DFT results

Within DFT-r2SCAN, an O atom (bonded to 1 In, 2 Ga and 1 Zn; 3.85 Å from the defect) at an O vacancy (charge +2; the missing O was bonded to 1 In and 2 Ga; nearest metals In at 2.3 Å, Ga at 2.5 Å, Zn at 2.9 Å, Ga at 3.1 Å and Ga at 3.5 Å) in amorphous InGaZnO$_4$ with a low mass density of 5.53 g cm⁻³ (remark: not checked against measurements; a learned potential made the glass; without the cell's charged background, about 0.2 eV higher per unit of positive charge; with the core hole its sign may differ) is found to have an initial-state O 1s core-level shift (CLS) from the mean O binding energy in the defect-free film of 0.42 eV and an initial-state O 1s core-level binding energy shift relative to the same atom in the defect-free structure of 0.03 eV.
Within optB88-vdW//r2SCAN+rVV10, the reaction Ru(tmm)(CO)3 → Ru(tmm)(CO)2* + CO (Ru(tmm)(CO)3 = tricarbonyl(trimethylenemethane)ruthenium) at a full inhibitor layer of HCOOH (bound by HCOOH + OH* → CHO2* + H2O; 4.1 per nm²) on a-SiO$_2$ with a surface OH coverage of 4.1 per nm² (1.45 nm² surface unit cell) (remark: not checked against measurements; one patch of a glass that a learned potential made; the separated products may be too high; the slab has a lower form) is found to have an overall energy change of reaction from isolated reactants to isolated products of 1.23 eV.